| crystal | symmetry | case | method | remark | result | lab value |
|---|---|---|---|---|---|---|
| Al<sub>2</sub>BeO<sub>9</sub>Ta<sub>2</sub> | R-3c | temperature: 300 | HSE06 hybrid DFT | - | largest principal value of the lattice thermal conductivity tensor at 300 K (HSE06, phonon BTE) 13.76 W/m-K; mean phonon thermal conductivity κ<sub>ph</sub> at 300 K for isotopically pure material (Boltzmann transport, HSE06) 13.22 W/m-K; 4-phonon scattering normalised by total scattering for heat-transporting modes at 300 K (phonon Boltzmann equation, HSE06 hybrid DFT) 2.8 %; phonon MFP at 50% of cumulative κ<sub>L</sub> at 300 K from the HSE06 Boltzmann transport equation 94.9 nm; κ<sub>L</sub> along a at 300 K (HSE06, BTE) 12.94 W/m-K; bb component of the lattice thermal conductivity tensor at 300 K (BTE with HSE06 force constants) 12.94 W/m-K | - |
| BS | C2/m | temperature: 300 | HSE06+D3 | - | largest principal value of the lattice thermal conductivity tensor at 300 K (HSE06, phonon BTE) 262.94 W/m-K; mean phonon thermal conductivity κ<sub>ph</sub> at 300 K for isotopically pure material (Boltzmann transport, HSE06) 141.66 W/m-K; 4-phonon scattering normalised by total scattering for heat-transporting modes at 300 K (phonon Boltzmann equation, HSE06 hybrid DFT) 1.6 %; phonon MFP at 50% of cumulative κ<sub>L</sub> at 300 K from the HSE06 Boltzmann transport equation 285.5 nm; κ<sub>L</sub> along a at 300 K (HSE06, BTE) 26.49 W/m-K; bb component of the lattice thermal conductivity tensor at 300 K (BTE with HSE06 force constants) 262.94 W/m-K | - |
| NY | P6<sub>3</sub>/mmc | temperature: 300 | HSE06 hybrid DFT | - | largest principal value of the lattice thermal conductivity tensor at 300 K (HSE06, phonon BTE) 69.33 W/m-K; mean phonon thermal conductivity κ<sub>ph</sub> at 300 K for isotopically pure material (Boltzmann transport, HSE06) 45.66 W/m-K; 4-phonon scattering normalised by total scattering for heat-transporting modes at 300 K (phonon Boltzmann equation, HSE06 hybrid DFT) 4.2 %; phonon MFP at 50% of cumulative κ<sub>L</sub> at 300 K from the HSE06 Boltzmann transport equation 134.6 nm; κ<sub>L</sub> along a at 300 K (HSE06, BTE) 33.81 W/m-K; bb component of the lattice thermal conductivity tensor at 300 K (BTE with HSE06 force constants) 33.81 W/m-K | - |
| AlMoO3 | R3c | temperature: 300 | HSE06 hybrid DFT | without scattering by spins | largest principal value of the lattice thermal conductivity tensor at 300 K (HSE06, phonon BTE) 13.20 W/m-K; mean phonon thermal conductivity κ<sub>ph</sub> at 300 K for isotopically pure material (Boltzmann transport, HSE06) 11.88 W/m-K; κ<sub>L</sub> along a at 300 K (HSE06, BTE) 10.81 W/m-K; bb component of the lattice thermal conductivity tensor at 300 K (BTE with HSE06 force constants) 10.81 W/m-K; phonon thermal conductivity along c at 300 K from Boltzmann transport calculations with the HSE06 hybrid functional 13.20 W/m-K | - |
| beta-AlGaO<sub>3</sub> | - | temperature: 300, grain: 20 | HSE06 hybrid DFT | - | largest principal value of the lattice thermal conductivity tensor at 300 K (HSE06, phonon BTE) 34.71 W/m-K; mean phonon thermal conductivity κ<sub>ph</sub> at 300 K for isotopically pure material (Boltzmann transport, HSE06) 26.15 W/m-K; 4-phonon scattering normalised by total scattering for heat-transporting modes at 300 K (phonon Boltzmann equation, HSE06 hybrid DFT) 3.0 %; phonon MFP at 50% of cumulative κ<sub>L</sub> at 300 K from the HSE06 Boltzmann transport equation 70.6 nm; κ<sub>L</sub> along a at 300 K (HSE06, BTE) 19.37 W/m-K; bb component of the lattice thermal conductivity tensor at 300 K (BTE with HSE06 force constants) 34.71 W/m-K | - |
| ordered W<sub>0.5</sub>Mo<sub>0.5</sub>S<sub>2</sub> | P-6m2 | temperature: 300 | HSE06+D3 | - | largest principal value of the lattice thermal conductivity tensor at 300 K (HSE06, phonon BTE) 163.27 W/m-K; mean phonon thermal conductivity κ<sub>ph</sub> at 300 K for isotopically pure material (Boltzmann transport, HSE06) 141.04 W/m-K; 4-phonon scattering normalised by total scattering for heat-transporting modes at 300 K (phonon Boltzmann equation, HSE06 hybrid DFT) 3.0 %; phonon MFP at 50% of cumulative κ<sub>L</sub> at 300 K from the HSE06 Boltzmann transport equation 277.8 nm; κ<sub>L</sub> along a at 300 K (HSE06, BTE) 163.27 W/m-K; bb component of the lattice thermal conductivity tensor at 300 K (BTE with HSE06 force constants) 163.27 W/m-K | - |
| zircon (O<sub>4</sub>SiZr) | - | temperature: 300 | HSE06 hybrid DFT | - | largest principal value of the lattice thermal conductivity tensor at 300 K (HSE06, phonon BTE) 23.76 W/m-K; mean phonon thermal conductivity κ<sub>ph</sub> at 300 K for isotopically pure material (Boltzmann transport, HSE06) 21.27 W/m-K; 4-phonon scattering normalised by total scattering for heat-transporting modes at 300 K (phonon Boltzmann equation, HSE06 hybrid DFT) 4.0 %; phonon MFP at 50% of cumulative κ<sub>L</sub> at 300 K from the HSE06 Boltzmann transport equation 50.5 nm; κ<sub>L</sub> along a at 300 K (HSE06, BTE) 19.42 W/m-K; bb component of the lattice thermal conductivity tensor at 300 K (BTE with HSE06 force constants) 19.42 W/m-K | thermal conductivity 0.0401 W/(cm K) (zircon, single crystal, in the basal plane, 318.7 K, natural crystal with some impurity) |
| O<sub>14</sub>Pb<sub>5</sub>Ti<sub>5</sub> | P1 | - | HSE06 hybrid DFT | - | largest principal value of the lattice thermal conductivity tensor at 300 K (HSE06, phonon BTE) 2.19 W/m-K | - |
| Mg<sub>2</sub>Se<sub>4</sub>Sn | Cmmm | temperature: 300 | HSE06 hybrid DFT | - | largest principal value of the lattice thermal conductivity tensor at 300 K (HSE06, phonon BTE) 4.21 W/m-K; mean phonon thermal conductivity κ<sub>ph</sub> at 300 K for isotopically pure material (Boltzmann transport, HSE06) 2.67 W/m-K; 4-phonon scattering normalised by total scattering for heat-transporting modes at 300 K (phonon Boltzmann equation, HSE06 hybrid DFT) 6.1 %; phonon MFP at 50% of cumulative κ<sub>L</sub> at 300 K from the HSE06 Boltzmann transport equation 14.0 nm; κ<sub>L</sub> along a at 300 K (HSE06, BTE) 1.77 W/m-K; bb component of the lattice thermal conductivity tensor at 300 K (BTE with HSE06 force constants) 1.91 W/m-K | - |
| BeCr<sub>2</sub>S<sub>4</sub> | Fd-3m | temperature: 300 | HSE06 hybrid DFT | without scattering by spins | largest principal value of the lattice thermal conductivity tensor at 300 K (HSE06, phonon BTE) 38.18 W/m-K; mean phonon thermal conductivity κ<sub>ph</sub> at 300 K for isotopically pure material (Boltzmann transport, HSE06) 39.60 W/m-K; κ<sub>L</sub> along a at 300 K (HSE06, BTE) 38.18 W/m-K; bb component of the lattice thermal conductivity tensor at 300 K (BTE with HSE06 force constants) 38.18 W/m-K; phonon thermal conductivity along c at 300 K from Boltzmann transport calculations with the HSE06 hybrid functional 38.18 W/m-K | - |
| Ga<sub>2</sub>N<sub>4</sub>SnZn | I-4 | temperature: 300, grain: 20 | HSE06 hybrid DFT | - | largest principal value of the lattice thermal conductivity tensor at 300 K (HSE06, phonon BTE) 66.67 W/m-K; mean phonon thermal conductivity κ<sub>ph</sub> at 300 K for isotopically pure material (Boltzmann transport, HSE06) 73.91 W/m-K; 4-phonon scattering normalised by total scattering for heat-transporting modes at 300 K (phonon Boltzmann equation, HSE06 hybrid DFT) 3.4 %; phonon MFP at 50% of cumulative κ<sub>L</sub> at 300 K from the HSE06 Boltzmann transport equation 322.6 nm; κ<sub>L</sub> along a at 300 K (HSE06, BTE) 65.23 W/m-K; bb component of the lattice thermal conductivity tensor at 300 K (BTE with HSE06 force constants) 65.23 W/m-K | - |
| Fr<sub>2</sub>O<sub>9</sub>Si<sub>4</sub> | P-1 | temperature: 300 | HSE06 hybrid DFT | - | largest principal value of the lattice thermal conductivity tensor at 300 K (HSE06, phonon BTE) 2.10 W/m-K; mean phonon thermal conductivity κ<sub>ph</sub> at 300 K for isotopically pure material (Boltzmann transport, HSE06) 1.30 W/m-K; 4-phonon scattering normalised by total scattering for heat-transporting modes at 300 K (phonon Boltzmann equation, HSE06 hybrid DFT) 25.1 %; phonon MFP at 50% of cumulative κ<sub>L</sub> at 300 K from the HSE06 Boltzmann transport equation 1.9 nm; κ<sub>L</sub> along a at 300 K (HSE06, BTE) 2.10 W/m-K; bb component of the lattice thermal conductivity tensor at 300 K (BTE with HSE06 force constants) 0.58 W/m-K | - |
| BeI<sub>2</sub> | Fdd2 | temperature: 300 | HSE06 hybrid DFT | - | largest principal value of the lattice thermal conductivity tensor at 300 K (HSE06, phonon BTE) 0.57 W/m-K; mean phonon thermal conductivity κ<sub>ph</sub> at 300 K for isotopically pure material (Boltzmann transport, HSE06) 0.44 W/m-K; 4-phonon scattering normalised by total scattering for heat-transporting modes at 300 K (phonon Boltzmann equation, HSE06 hybrid DFT) 26.0 %; phonon MFP at 50% of cumulative κ<sub>L</sub> at 300 K from the HSE06 Boltzmann transport equation 9.5 nm; κ<sub>L</sub> along a at 300 K (HSE06, BTE) 0.57 W/m-K; bb component of the lattice thermal conductivity tensor at 300 K (BTE with HSE06 force constants) 0.44 W/m-K | - |
| CdGeRb<sub>2</sub>Te<sub>4</sub> | I-42m | temperature: 300 | HSE06 hybrid DFT | - | largest principal value of the lattice thermal conductivity tensor at 300 K (HSE06, phonon BTE) 1.15 W/m-K; mean phonon thermal conductivity κ<sub>ph</sub> at 300 K for isotopically pure material (Boltzmann transport, HSE06) 0.66 W/m-K; 4-phonon scattering normalised by total scattering for heat-transporting modes at 300 K (phonon Boltzmann equation, HSE06 hybrid DFT) 15.9 %; phonon MFP at 50% of cumulative κ<sub>L</sub> at 300 K from the HSE06 Boltzmann transport equation 8.7 nm; κ<sub>L</sub> along a at 300 K (HSE06, BTE) 0.40 W/m-K; bb component of the lattice thermal conductivity tensor at 300 K (BTE with HSE06 force constants) 0.40 W/m-K | - |
| NaNbO<sub>2</sub> | P-6m2 | temperature: 300 | HSE06 hybrid DFT | - | largest principal value of the lattice thermal conductivity tensor at 300 K (HSE06, phonon BTE) 42.43 W/m-K; mean phonon thermal conductivity κ<sub>ph</sub> at 300 K for isotopically pure material (Boltzmann transport, HSE06) 31.59 W/m-K; 4-phonon scattering normalised by total scattering for heat-transporting modes at 300 K (phonon Boltzmann equation, HSE06 hybrid DFT) 7.4 %; phonon MFP at 50% of cumulative κ<sub>L</sub> at 300 K from the HSE06 Boltzmann transport equation 45.6 nm; κ<sub>L</sub> along a at 300 K (HSE06, BTE) 42.43 W/m-K; bb component of the lattice thermal conductivity tensor at 300 K (BTE with HSE06 force constants) 42.43 W/m-K | - |
| CsCuPSeTe<sub>2</sub> | P2<sub>1</sub>/c | temperature: 300 | HSE06 hybrid DFT | - | largest principal value of the lattice thermal conductivity tensor at 300 K (HSE06, phonon BTE) 0.40 W/m-K; mean phonon thermal conductivity κ<sub>ph</sub> at 300 K for isotopically pure material (Boltzmann transport, HSE06) 0.27 W/m-K; 4-phonon scattering normalised by total scattering for heat-transporting modes at 300 K (phonon Boltzmann equation, HSE06 hybrid DFT) 21.0 %; phonon MFP at 50% of cumulative κ<sub>L</sub> at 300 K from the HSE06 Boltzmann transport equation 7.0 nm; κ<sub>L</sub> along a at 300 K (HSE06, BTE) 0.29 W/m-K; bb component of the lattice thermal conductivity tensor at 300 K (BTE with HSE06 force constants) 0.24 W/m-K | - |
| Cu<sub>3</sub>GeO<sub>11</sub>Ta<sub>3</sub> | R-3c | temperature: 300 | HSE06 hybrid DFT | - | largest principal value of the lattice thermal conductivity tensor at 300 K (HSE06, phonon BTE) 2.85 W/m-K; mean phonon thermal conductivity κ<sub>ph</sub> at 300 K for isotopically pure material (Boltzmann transport, HSE06) 2.49 W/m-K; 4-phonon scattering normalised by total scattering for heat-transporting modes at 300 K (phonon Boltzmann equation, HSE06 hybrid DFT) 22.0 %; phonon MFP at 50% of cumulative κ<sub>L</sub> at 300 K from the HSE06 Boltzmann transport equation 10.2 nm; κ<sub>L</sub> along a at 300 K (HSE06, BTE) 2.28 W/m-K; bb component of the lattice thermal conductivity tensor at 300 K (BTE with HSE06 force constants) 2.28 W/m-K | - |
| B<sub>2</sub>CaO<sub>4</sub> | Pbcn | temperature: 300 | HSE06 hybrid DFT | - | largest principal value of the lattice thermal conductivity tensor at 300 K (HSE06, phonon BTE) 7.80 W/m-K; mean phonon thermal conductivity κ<sub>ph</sub> at 300 K for isotopically pure material (Boltzmann transport, HSE06) 4.17 W/m-K; 4-phonon scattering normalised by total scattering for heat-transporting modes at 300 K (phonon Boltzmann equation, HSE06 hybrid DFT) 19.8 %; phonon MFP at 50% of cumulative κ<sub>L</sub> at 300 K from the HSE06 Boltzmann transport equation 4.5 nm; κ<sub>L</sub> along a at 300 K (HSE06, BTE) 1.98 W/m-K; bb component of the lattice thermal conductivity tensor at 300 K (BTE with HSE06 force constants) 7.80 W/m-K | - |
| Al<sub>2</sub>Ga<sub>3</sub>KP<sub>6</sub>Sn | P3m1 | temperature: 300 | HSE06 hybrid DFT | - | largest principal value of the lattice thermal conductivity tensor at 300 K (HSE06, phonon BTE) 18.88 W/m-K; mean phonon thermal conductivity κ<sub>ph</sub> at 300 K for isotopically pure material (Boltzmann transport, HSE06) 13.95 W/m-K; 4-phonon scattering normalised by total scattering for heat-transporting modes at 300 K (phonon Boltzmann equation, HSE06 hybrid DFT) 11.5 %; phonon MFP at 50% of cumulative κ<sub>L</sub> at 300 K from the HSE06 Boltzmann transport equation 51.0 nm; κ<sub>L</sub> along a at 300 K (HSE06, BTE) 18.88 W/m-K; bb component of the lattice thermal conductivity tensor at 300 K (BTE with HSE06 force constants) 18.88 W/m-K | - |
| AlNOZn | Pca2<sub>1</sub> | - | HSE06 hybrid DFT | - | largest principal value of the lattice thermal conductivity tensor at 300 K (HSE06, phonon BTE) 32.31 W/m-K | - |
| Cu<sub>2</sub>O<sub>7</sub>Sr<sub>4</sub> | C2/m | temperature: 300 | HSE06 hybrid DFT | - | largest principal value of the lattice thermal conductivity tensor at 300 K (HSE06, phonon BTE) 2.43 W/m-K; mean phonon thermal conductivity κ<sub>ph</sub> at 300 K for isotopically pure material (Boltzmann transport, HSE06) 2.12 W/m-K; 4-phonon scattering normalised by total scattering for heat-transporting modes at 300 K (phonon Boltzmann equation, HSE06 hybrid DFT) 7.1 %; phonon MFP at 50% of cumulative κ<sub>L</sub> at 300 K from the HSE06 Boltzmann transport equation 19.0 nm; κ<sub>L</sub> along a at 300 K (HSE06, BTE) 1.98 W/m-K; bb component of the lattice thermal conductivity tensor at 300 K (BTE with HSE06 force constants) 1.94 W/m-K | - |
| GaO<sub>4</sub>V | Cmcm | temperature: 300 | HSE06 hybrid DFT | - | largest principal value of the lattice thermal conductivity tensor at 300 K (HSE06, phonon BTE) 14.04 W/m-K; mean phonon thermal conductivity κ<sub>ph</sub> at 300 K for isotopically pure material (Boltzmann transport, HSE06) 11.22 W/m-K; 4-phonon scattering normalised by total scattering for heat-transporting modes at 300 K (phonon Boltzmann equation, HSE06 hybrid DFT) 4.0 %; phonon MFP at 50% of cumulative κ<sub>L</sub> at 300 K from the HSE06 Boltzmann transport equation 47.0 nm; κ<sub>L</sub> along a at 300 K (HSE06, BTE) 14.04 W/m-K; bb component of the lattice thermal conductivity tensor at 300 K (BTE with HSE06 force constants) 10.64 W/m-K | - |
| Co<sub>4</sub>Ga<sub>2</sub>O<sub>9</sub> | P-3c1 | temperature: 300 | HSE06 hybrid DFT | - | largest principal value of the lattice thermal conductivity tensor at 300 K (HSE06, phonon BTE) 29.05 W/m-K; mean phonon thermal conductivity κ<sub>ph</sub> at 300 K for isotopically pure material (Boltzmann transport, HSE06) 29.01 W/m-K; 4-phonon scattering normalised by total scattering for heat-transporting modes at 300 K (phonon Boltzmann equation, HSE06 hybrid DFT) 2.2 %; phonon MFP at 50% of cumulative κ<sub>L</sub> at 300 K from the HSE06 Boltzmann transport equation 166.2 nm; κ<sub>L</sub> along a at 300 K (HSE06, BTE) 29.05 W/m-K; bb component of the lattice thermal conductivity tensor at 300 K (BTE with HSE06 force constants) 29.05 W/m-K | - |
| CuGaGeSiAs4 | I-4 | temperature: 300 | HSE06 hybrid DFT | - | largest principal value of the lattice thermal conductivity tensor at 300 K (HSE06, phonon BTE) 24.22 W/m-K; mean phonon thermal conductivity κ<sub>ph</sub> at 300 K for isotopically pure material (Boltzmann transport, HSE06) 23.81 W/m-K; 4-phonon scattering normalised by total scattering for heat-transporting modes at 300 K (phonon Boltzmann equation, HSE06 hybrid DFT) 9.0 %; phonon MFP at 50% of cumulative κ<sub>L</sub> at 300 K from the HSE06 Boltzmann transport equation 311.2 nm; κ<sub>L</sub> along a at 300 K (HSE06, BTE) 24.22 W/m-K; bb component of the lattice thermal conductivity tensor at 300 K (BTE with HSE06 force constants) 24.22 W/m-K | - |